Calculated properties

r2SCAN meta-GGA predicts that the (43-74) twin interface in hcp Ru (remark: a lower structure may exist) has a d_min(Ru-Ru) of 2.42 Å.

rev-vdW-DF2 predicts that *BH3 → *BH2 + *H on Mo(110) predosed with bromine to 6.2 atoms nm⁻² (cell cross-section 1.12 nm^2) (remark: not checked against measurements) has an energy of reaction with all species adsorbed separately of -0.29 eV.

LAK on r2SCAN geometries gives an In atom (bonded to 5 O; to 6 O without the defect; 1.96 Å from the defect) at an O vacancy (charge 0; the missing O was bonded to 3 In and 1 Ga; nearest metals Ga at 1.8 Å, In at 2.0 Å, In at 2.3 Å, In at 2.6 Å and Ga at 3.6 Å) in a-InGaZnO4 (remark: such values missed their lab check, which had only other elements; a learned potential made the glass; it may ionize in a larger cell) a quadrupole coupling constant C_Q of ¹¹⁵In of 85 MHz.

r2SCAN+rVV10 predicts that a surface Al atom (bonded to 5 O; 0.6 Å below the adsorbate-free surface's top heavy atom) beside reacted Ta(NMe2)5 (split into C8H24N4Ta (on Al and O) and C2H6N (on Al)) on clean α-Al2O3(0001) surface (0.73 nm⁻² coverage) (remark: other products may be lower) has a d_min(Al–O) of 1.73 Å and a longest Al-O bond distance of 2.26 Å.

RPBE//rev-vdW-DF2 predicts that the reaction RuH2(PF3)4* + H* → RuH(PF3)4* + H2* on Al-terminated RuAl(100) (remark: this method puts whole depositions too far uphill) has an energy of reaction with all species adsorbed separately of -0.57 eV.

rev-vdW-DF2 predicts that CH2CHCH2O* on Co(0001) has a shortest C–Co bond length between adsorbate and surface of 2.02 Å, a shortest O–Co bond length between adsorbate and surface of 1.96 Å, a maximum C–H bond distance in the adsorbate of 1.13 Å, a r_max(C–C), adsorbate-internal bonds of 1.52 Å and a C-O bond length of the adsorbed species of 1.46 Å.

DFT-LDA predicts that ZrO2:(Sc,Ta) in the polar Pca2₁ phase, on 6.25% and 6.25% of cation sites respectively (stress-free, single Zr28Sc2Ta2O64 special quasirandom structure, collective polarization reversal through the Pbcm intermediate with oxygen crossing the cation planes) (remark: the same calculation in r2SCAN+rVV10 missed its lab check; real films switch at far lower fields) has an intrinsic Ec from the steepest slope of the path (forward) of 14.7 MV/cm and an intrinsic coercive field for backward switching, from the steepest slope of the energy path of 14.7 MV/cm.

ωB97X-D3(BJ) gives gaseous AlHBr2⁻ (doublet, anion of: dibromohydridoaluminium) an Al Hirshfeld charge of -0.01 e, a H Hirshfeld charge of -0.22 e, a Hirshfeld atomic charge of each Br of -0.39 e, a spin population (Hirshfeld) of the aluminum atom of 0.76, a spin population (Hirshfeld) of the hydrogen atom of 0.07 and a Hirshfeld spin population on each Br atom of 0.08.

transition-state theory on r2SCAN+rVV10 gives the reaction MoO2Cl2 → MoO2Cl* + Cl* on hydroxylated wurtzite ZnO(0001), with 5.6 bridging OH per nm² (1.08 nm² cell, gas at 10 Pa) (remark: this method missed its lab check on sticking probabilities; a higher saddle may lie on the way; a lower path may exist; other bonds change too; the polar slab has an unscreened field) a log10 of the rate constant of the reverse reaction in s⁻¹ at 250 °C of 10.3.

transition-state theory with Eckart tunneling on PBE0-D3(BJ)//ωB97X-D3(BJ) predicts that the gas-phase protolysis SiF4 + N2H4 → SiF3NHNH2 + HF (remark: the same calculation in ωB97M-V missed its lab check on rates) has a log₁₀ of the rate coefficient in cm³ molecule⁻¹ s⁻¹ at 100 °C in the high-pressure limit of -26.8, a log₁₀ of the rate coefficient in cm³ molecule⁻¹ s⁻¹ at 200 °C in the high-pressure limit of -24.0, a log₁₀ of the rate coefficient in cm³ molecule⁻¹ s⁻¹ at 300 °C in the high-pressure limit of -22.1 and a log₁₀ of the rate coefficient in cm³ molecule⁻¹ s⁻¹ at 400 °C in the high-pressure limit of -20.7.

ωB97M-V//ωB97X-D3(BJ) predicts that F loss from GeF(OH)2⁺ to give Ge(OH)2⁺ in the gas phase (remark: not checked against measurements) has a dissociation energy at 0 K of 4.33 eV.

r2SCAN meta-GGA gives a Zn atom (bonded to 5 O; 3.81 Å from the defect) at an O vacancy (charge +2; the missing O was bonded to 3 In and 2 Zn; nearest metals Zn at 2.2 Å, In at 2.4 Å, In at 2.4 Å, Zn at 2.4 Å and In at 2.6 Å) in amorphous InZnO_x (In/Zn = 1/2) (remark: not checked against measurements; a learned potential made the glass; without the cell's charged background, about 0.2 eV higher per unit of positive charge; with the core hole its sign may differ) an initial-state chemical shift of the Zn 1s binding energy from its mean in the defect-free film of -0.07 eV and a Zn 1s binding energy shift in the initial-state approximation, relative to the same atom without the defect of 0.35 eV.

HSE06 hybrid DFT predicts that an interstitial O2 molecule in amorphous In-Ga-Zn oxide (In:Ga:Zn = 1:2:1) (averaged over void-adjacent sites) (remark: a learned potential made the glass; not checked against measurements, and a related check on crystals missed) has an E_CBM - E(-2/0) of 0.67 eV, an E_CBM - E(-1/0) of 0.83 eV and an E_CBM - E(-2/-1) of 0.51 eV.

r2SCAN+rVV10 with HSE06 band edges + a hydrogenic model with r2SCAN's band mass predicts that the B(Sn) defect in tetragonal tin monoxide (remark: an unsure finite-size correction; this method missed its lab check) has an E(0/+1) - E_VBM of 0.26 eV and an E_CBM - E(0/+1) of 0.01 eV.

HSE06 on r2SCAN geometries predicts that a Ga atom (bonded to 5 O at 1.88 to 2.07 Å) in amorphous multicomponent oxide with In, Ga and Zn cations in a mole ratio of 4:1:1 (no defects, quench #1) (remark: such values missed their lab check; a learned potential made the glass; the sign means little, as η is near 1) has a ⁷¹Ga quadrupolar coupling constant C_Q of 8.9 MHz.

LAK on r2SCAN geometries predicts that an In atom (bonded to 6 O at 2.07 to 2.42 Å) in amorphous multicomponent oxide with In, Ga and Zn cations in a mole ratio of 2:1:1 (no defects, quench #6) (remark: such values missed their lab check, which had only other elements; a learned potential made the glass) has a quadrupole coupling constant C_Q of ¹¹⁵In of 307 MHz.

scalar-relativistic LDA gives an isolated pair of neutral I and Bi atoms (lowest electronic state found, relative to the separate atoms) (remark: not checked against measurements) a V(r = 0.4 Å) of 9298.3 eV, a V(r = 0.45 Å) of 6549.3 eV, a V(r = 0.5 Å) of 4774.4 eV, a V(r = 0.6 Å) of 2682.2 eV, a V(r = 0.7 Å) of 1567.7 eV and a V(r = 0.8 Å) of 963.4 eV.

HSE06 on r2SCAN+rVV10 geometries gives HfO2:(Sc,Nb) in the polar Pca2₁ phase, on 3.12% and 3.12% of cation sites respectively (zero pressure, single Hf30ScNbO64 SQS realization, lowest switching path found with all atoms free to move independently, 32 f.u.) a computed band gap (at the transition state) of 4.8 eV.

optB88-vdW on rev-vdW-DF2 geometries predicts that an ordered monolayer of the phosphonic acid C18H39O3P (R-PO(OH)2 → RPO3* + H2, R = octadecyl) on bare TiN(100) (remark: not checked against measurements; a small difference, which magnifies errors; at one density or more, includes a rearrangement of the surface) has a differential reaction energy per molecule from 3.74 to 4.48 molecules/nm² (negative = favorable) of -4.4 eV.

r2SCAN on HSE06 geometries predicts that the Zn(Si) defect in diamond cubic silicon (Fd-3m, No. 227) (charge -1, spin 1/2, about Cs symmetry, nucleus: Si with 4 Si at 2.36 Å, 7.73 Å from the atom with the most spin, mean of 2 alike) has a Voronoi spin population of the atom of 0.013 electrons.

r2SCAN ΔSCF on r2SCAN+rVV10 geometries predicts that an Al atom (in AlCl2; bonded to 2 Cl, and to 2 F of the surface) of reacted AlCl3 (split into AlCl2 (on Al and F) and Cl (on Al)) on AlN(0001) with 75% F coverage relative to the top-layer Al sites (1.00 nm⁻² coverage) (remark: its lab check passed, but had no case like this; the slab has an unscreened polarization field; other products may be lower) has a relaxation contribution to the Al 2p3/2 chemical shift with respect to the substrate peak of 0.83 eV.

r2SCAN meta-GGA predicts that PtAl2 (Fm-3m) (fluorite-type structure, in tension along [110], other stresses relaxed) has a volume strain εV in tension at ε = 1% of 0.3 %, a volume strain εV in tension at ε = 2.5% of 0.9 %, a volume strain εV in tension at ε = 5% of 1.9 %, a volume strain εV in tension at ε = 7.5% of 3.2 %, a volume strain εV in tension at ε = 10% of 4.6 % and a volume strain εV in tension at ε = 12.5% of 6.1 %.

HISS gives O interstitial in 1:1:2 (In:Ga:Zn) amorphous In-Ga-Zn oxide (at a site where it rests at charge 0 as a peroxide ion, with O bonded to Ga at 2.14 Å, Zn at 2.16 Å, In at 2.22 Å, and O bonded to Ga at 1.91 Å, Zn at 2.10 Å, Zn at 2.11 Å) (remark: a learned potential made the glass; not checked against measurements, and a related check on crystals missed; one site in one model) an E_CBM - E(-2/0) of 1.34 eV and an E(-2/0) - E_VBM of 1.98 eV.

harmonic transition-state theory on r2SCAN+rVV10//rev-vdW-DF2 gives dissociation of adsorbed CHNH2 into adsorbed CNH2 and an adsorbed H atom on Si-terminated IrSi(011) (axes b < a < c) (remark: the same calculation in rev-vdW-DF2 missed its lab check on barriers) a log₁₀ of the forward rate constant kf (s⁻¹) at 200 °C of 0.5, a log₁₀ of the forward rate constant kf (s⁻¹) at 300 °C of 2.9, a log₁₀ of the forward rate constant kf (s⁻¹) at 400 °C of 4.5 and a log10(k_rev/s⁻¹) at 300 °C, per site at unit coverages of 3.3.

r2SCAN meta-GGA gives the Nb(Si) defect in β-silicon nitride (total magnetic moment 2 μB for q = -1 and 1 μB for q = -2) (remark: such energies were too low in their lab check) a vertical photoionization energy for electron emission from charge state -2 of 1.73 eV and a vertical transition energy for radiative hole capture, initial charge state -2 of 3.26 eV.

r2SCAN meta-GGA gives interstitial F at the coincidence interface of tetragonal WSi2(110) with Si-terminated 3C-SiC(111) (one solute atom per 0.71 nm², matched at 4:9 surface cells, rotated by 0.2°, SiC strained by -1.7% and -2.5%) (remark: this method missed its lab check; an idealized interface, with no sites tried inside the SiC; includes a transfer of charge that parted faces wouldn't have) a Rice-Wang change in work of separation per solute atom, solute on the SiC fracture surface (negative if embrittling) of -3.66 eV and a change in ideal work of separation per unit area on solute segregation, solute remaining on the SiC surface of -0.83 J/m^2.

r2SCAN meta-GGA gives the H(i) defect in zirconium (Zr) (P6_3/mmc, No. 194) (most stable site without zero-point energy, H next to 4 Zr, H taken from H2 gas) a solution energy without ZPE correction of -0.55 eV.

rev-vdW-DF2//r2SCAN+rVV10 gives the reaction 2 As (top layer) → As2(g) + a dimer vacancy (desorption of a group V dimer) at the two atoms of one dimer (bare As and bare As) on clean Si(001)-2×1, strained by +3.0% in its plane, with its top layer of As (periodic surface cell, 2.51 nm²) (remark: not checked against measurements; for the first to leave a perfect terrace) a ΔE to the non-interacting products (reaction energy) of 6.02 eV.

ωB97M-V/SMD//B3LYP-D4 gives the sixth transition state in the aqueous cleavage of the Si-N bond of Si(NH2)3-NHSi(NH2)3 (a cluster model of silicon nitride) by HF with H3O⁺ (3 further explicit waters, etchant at 1 mol/L, its parts already together, associative path; at this point: H transfer) a bond order (Wiberg) of the Si–N linkage to the departing fragment of 0.55, a net atomic charge of the silicon centre from intrinsic atomic orbitals of 1.78 e and a leaving-nitrogen IAO charge of -1.04 e.

r2SCAN+rVV10 gives Ca-deficient perovskite CaTiO3 with 1 Ca-site vacancy and 2 Ca-site Y per 8 f.u. (min-energy config. found, stress = 0, SG Pm, axes apc ≤ bpc ≤ cpc) (remark: not checked against measurements; the perovskite cell's tilts and polarity may come from its cation order; the cell is polar, so this may be a frozen ferroelectric's response; includes local shifts around the defects) a polarization estimated from nominal ionic charges of 19.3 μC/cm².

harmonic transition-state theory on optB88-vdW//rev-vdW-DF2 predicts that the formation of HCl* and H* from H2* and Cl* on the Si-terminated PtSi (011) facet in the b < a < c cell setting (remark: the same calculation in rev-vdW-DF2 missed its lab check on barriers) has a log10(kf/s⁻¹) at 200 °C, per site at unit coverages of -2.7, a log10(kf/s⁻¹) at 300 °C, per site at unit coverages of -0.6, a log10(kf/s⁻¹) at 400 °C, per site at unit coverages of 0.9 and a log10(k_rev/s⁻¹) at 300 °C, per site at unit coverages of 7.8.

rev-vdW-DF2//r2SCAN+rVV10 predicts that the reaction Hf(tfac)3* + Htfac(g) → Hf(tfac)4* + H* (on O) (tfac = trifluoroacetylacetonate) at a top Hf atom (originally bonded to 6 O) on bare monoclinic HfO2(-111) (1.31 nm² cell) (remark: not checked against measurements; a state may be metastable; crowded by its periodic images) has a reaction energy for uptake of the ligand of -1.55 eV.